| Formula | Symmetry | Method | Result |
|---|---|---|---|
| La3FeC4 | C2/m | r²SCAN | shear modulus 34.5 GPa; E-modulus 91.6 GPa; Poisson's coefficient ν 0.33; crystallographic density Dx 6.25 g/cm^3; bulk modulus of elasticity 86.3 GPa; universal anisotropy 3.5 |
| yttrium nickel iridium boride YNi2IrB | P4/mmm, No. 123 | r²SCAN | Vzz at the B nucleus -0.64 ×10²¹ V/m²; quadrupole asymmetry parameter for boron 0.00; absolute value of the nuclear quadrupole coupling constant of boron 0.626 MHz; highest B NQR frequency 0.313 MHz |
| VNi4Ir | C2/m | r2SCAN with spin–orbit coupling | MCA constant 2.14 MJ/m³; magnetic anisotropy energy (MAE) 0.23 meV per magnetic atom; spin magnetisation 0.14 T |
| Mg2Pt4In3 | Cmce | r²SCAN | unscreened plasma energy of the conduction electrons 4.52 eV; smallest principal Drude plasma energy ħω_p 3.53 eV; ħω of the lowest plasmon 12.23 eV; LSPR quality factor −ε′/ε″ (λ = 633 nm) 0.63; αs (opaque sample) 32 %; VLT (10 nm film) 32 % |
| Sc2Ru5InSi2 | P4/mbm | r²SCAN | Drude plasma energy ħΩ_p 3.27 eV; root mean square (RMS) electron velocity on the Fermi surface 3.24 ×10⁵ m/s; bulk resistivity × electron mean free path 17.1 ×10⁻¹⁶ Ω m²; minimum plasma energy ħω_p 2.19 eV; largest intraband plasma frequency 4.74 eV; ρλ product along the best axis 9.00 ×10⁻¹⁶ Ω m² |
| TaNbCrMn intermetallic | P4mm, No. 99 | r²SCAN | average volume per atom 14.5 Å3/atom |
| WPd2 intermetallic | Immm, No. 71 | r²SCAN | NN Pd–Pd separation 2.71 Å; nearest-neighbour W–Pd distance 2.75 Å |
| MgZn2-type DyMg2 | - | r²SCAN | bulk modulus B0 45 GPa |
| Zr3Cu3Al2 intermetallic | P6_3/mcm, No. 193 | r²SCAN | 4d orbital population per Zr atom (occupied states) 3.1; occupied Zr 4d band centre relative to EF -1.93 eV; 3d orbital population per Cu atom (occupied states) 9.6; occupied Cu 3d band centre relative to EF -3.86 eV; 3p orbital population per Al atom (occupied states) 2.6; occupied Al 3p band centre relative to EF -3.59 eV |
| sodium thallium manganese chloride Na2TlMnCl6 | R3, No. 146 | r2SCAN+U+rVV10 | nearest-neighbour Mn–Cl distance 2.40 Å; nearest-neighbour Tl–Cl distance 2.60 Å; nearest-neighbour Na–Cl distance 2.63 Å |
| EuPd3Al2 | P6/mmm | r²SCAN | Drude plasma energy ħΩ_p 4.55 eV; root mean square (RMS) electron velocity on the Fermi surface 5.67 ×10⁵ m/s; bulk resistivity × electron mean free path 16.9 ×10⁻¹⁶ Ω m²; minimum plasma energy ħω_p 2.53 eV; largest intraband plasma frequency 7.03 eV; ρλ product along the best axis 8.52 ×10⁻¹⁶ Ω m² |
| Zr12AuIn3 intermetallic | P4/mmm, No. 123 | r²SCAN | 4d orbital population per Zr atom (occupied states) 3.1; occupied Zr 4d band centre relative to EF -1.38 eV; 5d orbital population per Au atom (occupied states) 9.5; occupied Au 5d band centre relative to EF -4.84 eV; 5s orbital population per In atom (occupied states) 1.1; occupied In 5s band centre relative to EF -6.26 eV |
| Hf4CNS2 | P-3m1 | r²SCAN | D(EF) 0.33 per eV per atom |
| Hf6PdSn2 intermetallic | P-62m, No. 189 | r²SCAN | density of states at the Fermi energy including spin-orbit interaction 0.63 per eV per atom |
| Li4Ni3Sn3Nb2O16 | Cm, No. 8 | r2SCAN+U | formation energy per atom -2.14 eV/atom |
| C26H36N2O10Zn | C2, No. 5 | r2SCAN+rVV10 | hole effective mass along b 3.5 m_e; hole mass 7° off the a-axis 39 m_e |
| titanium vanadium nitride Ti4VN4 | I4/m, No. 87 | r²SCAN | 3d orbital population per Ti atom (occupied states) 2.6; occupied Ti 3d band centre relative to EF -3.63 eV; 3d orbital population per V atom (occupied states) 3.7; occupied V 3d band centre relative to EF -2.12 eV; 2p orbital population per N atom (occupied states) 4.2; occupied N 2p band centre relative to EF -5.69 eV |
| Rb4H4Te2O10·10H2O | P-1, No. 2 | r²SCAN | stiffness coefficient c11 44.5 GPa; stiffness coefficient c12 18.3 GPa; stiffness coefficient c13 27.9 GPa; stiffness coefficient c22 40.2 GPa; stiffness coefficient c23 20.8 GPa; stiffness coefficient c33 44.2 GPa |
| C7H5NOS | P-1, No. 2 | r2SCAN+rVV10 | electron effective mass m* 4.10 m_e |
| cesium silver iodide Cs5AgI4 | I4/mmm, No. 139 | r2SCAN+rVV10 shifted to the HSE06 gap | long-wavelength refractive index 1.83; electronic part of the relative permittivity (εel) 3.35; real part of the complex refractive index at 589 nm 2.26; long-wavelength birefringence 0.033; optical anisotropy Δn (589 nm) 0.483; lowest photon energy with direct absorption coefficient α_dir ≥ 1 μm⁻¹ 2.10 eV |
| barium calcium rhenium nitride BaCaReN3 | P6_3/mmc, No. 194 | r²SCAN | electron effective mass in the ab plane 2.4 m_e; electron effective mass along the c axis 1.9 m_e |
| C9H14O2 | P2_1, No. 4 | HSE06 | computed smallest direct band-gap energy Eg,dir 5.39 eV; computed Eg^SOC 5.25 eV |
| Rh2PdIn3 intermetallic | P4/mmm, No. 123 | r²SCAN | bulk modulus B0 157 GPa |
| lithium yttrium cobalt fluoride LiYCoF6 | P4_2nm, No. 102 | r2SCAN+U | conduction-band density-of-states effective mass 34 m_e; CB effective density of states at 300 K 5e+21 cm^-3; energy separation to the next conduction band of the same spin 0.00 eV; energy offset to the CBM of the other spin channel 1.16 eV; m*_DOS,h 28 m_e; effective density of states in the valence band at 300 K 3.7e+21 cm^-3 |